First-principles data

crystal, symmetry, case, functional, remark, result, observed
MgPd5Al2, I4/mmm, -, DFT-PBEsol, -, calculated band gap 0.00 eV, -
Ca2PdAu3In2 intermetallic, P3m1, -1% (0001) biaxial strain, DFT-PBEsol, -, "density of states within about 0.2 eV of the Fermi level 0.475 states/eV per atom; energy relative to the unstrained cell 2.101 meV/atom; mean in-plane stress, positive in tension -1.731 GPa", -
Rb2CaBr2I2, I4/mmm, -, DD-r²SCANH, -, calculated smallest direct gap 6.417 eV, -
C8O4S2, Pnnm, -, r²SCAN+D3(BJ), doubtful, lattice constant a 4.013 Å; lattice constant b 8.817 Å, -
ilmenite CdSnO3, -, +1.2% strain applied along the [1-100] axis, DFT-HSE06, -, "calculated smallest direct gap 2.856 eV; energy relative to the unstrained cell 1.043 meV/atom; uniaxial stress, positive in tension 2.139 GPa", "unstrained CdSnO3 (ilmenite, R-3): band gap = 3.07 eV"
InBNSb, P3m1, -, r²SCAN+rVV10, -, density of states within about 0.4 eV of the Fermi level 0.153 states/eV per atom, -
CrPt, Pmma, -3% biaxial strain in the (001) plane, DFT-r2SCAN, -, "density of states within about 0.4 eV of the Fermi level 0.963 states/eV per atom; largest spin moment on one atom 2.947 μB; energy relative to the unstrained cell 28.70 meV/atom; mean in-plane stress, positive in tension -11.24 GPa", "unstrained CrPt (P4/mmm): ordered moment = 2.2 μB (for Cr, neutron diffraction)"
lanthanum niobium oxide La2Nb2O7, C2/m, -, DFT-r2SCAN, -, formation energy -3.16 eV/atom, -